Calculated properties

Si0.5Ge0.5(100)-(2×1):H (one H per dimer atom), etch step (*Si)SiF3 + HF(g) → *SiH + SiF4(g) (HF breaking the last Si-Si back bond; once the site has reacted with 2 HF), Si site with initial bond lengths Si–F 1.58, 1.59, 1.59 Å and Si–Si 2.33 Å, 2.33 Å bond cleaved, 1.22 nm² cell by r2SCAN+rVV10 (remark: this method missed its lab check on barriers; one random arrangement of the alloy) → activation barrier (from the adsorbed state) 1.42 eV, transition-state energy (relative to the separated reactants) 1.14 eV
H-terminated Si(001)-(2×1) except at the reaction site, reaction SiCl4(g) → SiCl3* + Cl* (dissociative adsorption) at the two atoms of one dimer (bare Si and bare Si), slab model with a 2.36 nm² lateral cell by RPBE//r2SCAN+rVV10 (remark: r2SCAN+rVV10 missed its lab check on barriers) → activation barrier (from the adsorbed state) 0.47 eV, transition-state energy (relative to the separated reactants) 0.67 eV, reverse barrier 2.21 eV, overall barrier (largest rise from any state to a later one) 0.67 eV
clean (100)-oriented TiN surface, reaction [C5H4N]* + Mo(PhEt)2 → [C5H4N]Mo(PhEt)* + PhEt (Mo(PhEt)2 = bis(ethylbenzene)molybdenum) at a full inhibitor layer of pyridine (bound by pyridine → C5H4N* + ½ H2; 4.5 per nm²), less one molecule per cell,, 1.78 nm² of surface per supercell by optB88-vdW//r2SCAN+rVV10 (remark: not checked against measurements; from a constrained structure, not a true saddle) → activation barrier (from the adsorbed state) 2.56 eV
α-cristobalite SiO2(101) with 4.9 single silanols per nm², reaction O-GaEt2* + H2O + H2O → O-GaEt(OH)* + C2H6 + H2O (co-reactant's ligand exchange; following O-H* + GaEt3 → O-GaEt2* + C2H6; the grafted Ga is bonded to one O and one OH of the surface), 1.63 nm² cell by r2SCAN+rVV10 (remark: this method missed its lab check on barriers) → activation barrier (from the adsorbed state) 1.05 eV, transition-state energy (relative to the separated reactants) -0.47 eV, reverse barrier (from the adsorbed products) 0.69 eV
NH2/NH-terminated amorphous Si3N4 (4.3 NH2/nm², 4.3 NH/nm²), reaction AcOH → OAc* + H* (by O-H scission, opening one of the surface's Si-N bonds; AcOH = acetic acid), 1.16 nm² of surface per supercell by ωB97M-V//r2SCAN+rVV10 (remark: r2SCAN+rVV10 missed its lab check on barriers; its edge-sharing tetrahedra may be unusually reactive; one patch of a glass that a learned potential made; the slab has a lower form) → activation barrier (from the adsorbed state) 0.42 eV, transition-state energy (relative to the separated reactants) -0.52 eV